HISS+SOC gives C13H9BrN2O2Te (space group P21/c) (remark: doubtful) a directional harmonic mean hole mass ⟨1/mh*⟩⁻¹ of 5.675 m0. rev-vdW-DF2 predicts that mercurous iodide (HgI) (space group I4/mmm) (at p = 1 GPa) has a directional harmonic mean hole mass ⟨1/mh*⟩⁻¹ of 0.418 m0. r2SCAN+D3(BJ)-ATM gives C10H6Te2 (space group P-1) (at 0.5 GPa) a directional harmonic mean hole mass ⟨1/mh*⟩⁻¹ of 1.618 m0. r2SCAN gives LaNa2BiS4 (space group P2/m) a directional harmonic mean hole mass ⟨1/mh*⟩⁻¹ of 0.587 m0. r2SCAN+D3(BJ)-ATM predicts that C4H12F4O2Se2Sn2 (space group P-1) (at 2 GPa) has a directional harmonic mean hole mass ⟨1/mh*⟩⁻¹ of 1.913 m0. rSCAN gives ZrMgN2 (space group P3m1) a directional harmonic mean hole mass ⟨1/mh*⟩⁻¹ of 0.567 m0. r2SCAN gives ScCsSe2 (space group C2/c) a directional harmonic mean hole mass ⟨1/mh*⟩⁻¹ of 1.456 m0, an arithmetic mean of the Voigt and Reuss shear moduli of 5.54 GPa, a Hill Young's modulus EH of 14.45 GPa, a VRH Poisson's ratio of 0.304 and a polycrystalline longitudinal elastic wave velocity vl of 2.354 km s⁻¹. GLLB-SC gives a sheet of Ge2SeTe a directional harmonic mean hole mass ⟨1/mh*⟩⁻¹ of 0.129 m0.